DFT results

HSE06 run on ordered GaAs0.6Sb0.4 (space group R3m, rhombohedral) finished: calculated band gap = 0.2 eV; vs lab value: GaAs0.6Sb0.4 (alloy, F-43m): band gap = 0.95 eV (298 K, E0 transition; flash-evaporated films and bulk samples, optical measurement)
PBEsol run on Pb3Zr2TiO9 (space group P3m1, trigonal) finished: energy of formation = -2.5 eV/atom
HISS run on BaIr2Pd (space group R3m, rhombohedral) finished: density of states within about 0.2 eV of the Fermi level = 0.679 states/eV per atom, mean Fermi velocity = 3.341 10⁵ m/s
r2SCAN+D3(BJ)-ATM run on CuHg2GaTe2S2 (space group P1, triclinic) finished: energy of mixing from CuHg2GaTe4 and CuHg2GaS4 in the I-4 structure = 21.68 meV/atom